Calculated properties

According to PET-MAD-S 1.6 (machine-learned potential), orthorhombic Ru₂PtCu₂Al₃ (Cmm2, #35) has a volume of 13.6 Å³ per atom.
At the r2SCAN level, rock-salt gallium(III) nitride (+1% uniaxial strain parallel to [001]) shows an energy relative to the unstrained cell of 0.733 meV/atom and a uniaxial stress, positive in tension of 2.465 GPa.
According to HSE06, Mg2CdZnSe4 (R3m) has an energy of formation of -1.10 eV per atom.
According to MACE-MPA-0+D3(BJ) (machine-learned potential), rhombohedral Li₃TaSSe₃ (R3m, #160) (remark: without LO-TO splitting) has a top optical phonon of 431 cm⁻¹.